Hf2ZrSe3Te3 [P3m1], neutral Va_{Hf} (site 2 of 2), pure-element reservoirs, 36-atom supercell by PET-OMAD-S (machine-learned potential) (remark: doubtful: it includes the strain energy of another functional's geometry) => formation energy 4.63 eV
ordered Hf0.5Zr0.5SiO4 [I-4m2], neutral O_{i}, pure-element reservoirs, 36-atom supercell by DFT-PBE (remark: doubtful: it includes the strain energy of another functional's geometry) => formation energy 2.62 eV
monoclinic LiYO2, neutral Li_{Y}, pure-element reservoirs, 32-atom supercell by MACE-MPA-0 (machine-learned potential) => formation energy 7.08 eV
C [R-3m], neutral C_{i}, pure-element reservoirs, 36-atom supercell by rev-vdW-DF2 => formation energy 8.37 eV